Q: What does r2SCAN+U give for Na4Y3MoO8 (R-3m)?
A: The electron band mass is 1.30 mₑ.

Task: estimate the r²SCAN result for AgScSe2 (P212121).
Answer: electron band mass 1.40 mₑ

Task: estimate the r2SCAN+rVV10 result for Rb2MnGeS4 (Fddd).
Answer: electron band mass 0.80 mₑ

Q: What does r2SCAN+rVV10 give for Sr3Al2As4 (C2/c)?
A: The electron band mass is 0.71 mₑ.

Q: What does r2SCAN+rVV10 give for C22H32N4O4 (P-1)?
A: The electron band mass is 2.70 mₑ.

Task: estimate the r²SCAN result for CeRhSe3 (Pnma).
Answer: electron band mass 0.96 mₑ

Task: estimate the r2SCAN+rVV10 result for C26H22MnN12 (P-1).
Answer: electron band mass 7.40 mₑ

Q: What does r²SCAN give for AcRuO4Br (C2/m)?
A: The electron band mass is 12.00 mₑ.

Q: What does r2SCAN+rVV10 give for CaLaAgSe3 (P21/m)?
A: The electron band mass is 0.53 mₑ.

Q: What does r2SCAN+rVV10 give for CdIn2GeAs4 (I-42m)?
A: The electron band mass is 0.02 mₑ.

Q: What does r2SCAN+rVV10 give for CsRbAuCl (R3m)?
A: The electron band mass is 0.46 mₑ.

Task: estimate the r2SCAN+rVV10 result for CaAgSbTe3 (P21/m).
Answer: electron band mass 0.28 mₑ